DFT results

1. β-Si3N4(0001) with 6.0 NH2/nm² and 6.0 NH/nm², band of the N-H stretch of hydrogen-bonded NH2 bonded to Si (the lower in wavenumber of 2 such; one mode per cell) at the reacting site after the step N-HfCl(NH2)2* + NH3 → N-Hf(NH2)3* + HCl (earlier: HfCl4 binds at N-H and loses Cl as HCl, then NH3 replaces the grafted group's Cl with NH2, releasing HCl (twice)), 1.5 nm² surface cell: DFT-PBEsol (remark: such values missed their lab check in r2SCAN+rVV10; the product may have lower forms) harmonic vibrational wavenumber ν̃ 3042 cm⁻¹
2. C [Fd-3m], silicon substitutional complexed with a sulfur substitutional (Si_C–S_C), charge -1, spin 1/2, about Cs symmetry, nucleus: C with 4 C at 1.51 to 1.55 Å, 5.3 Å from the atom with the most spin, mean of 2 alike: r2SCAN on HSE06 geometries Voronoi spin population of the atom 0.012 electrons
3. hydrogenated a-SiCN containing 21 atom % H (Si46N32C26H28 supercell), reaction Si-C + H2 → Si-H + H-C of one molecule with one Si-C bond, typical-bond average, N = 3: PBE0-D3(BJ) on r2SCAN+rVV10 geometries (remark: the same calculation in r2SCAN+rVV10 missed its lab check on reaction energies; the glass is a bond-switching model; this glass's gap and easiest reactions may be those of defects) energy of reaction from the separated gas molecule and glass, negative when energetically favored 1.44 eV
4. Li-V codoped zincblende AlN with 12.5% and 12.5% of the cations replaced, respectively, zero external stress, random alloy modelled by one Al36Li6V6N48 SQS: DFT (LDA) (remark: not checked against measurements) a-axis length 4.364 Å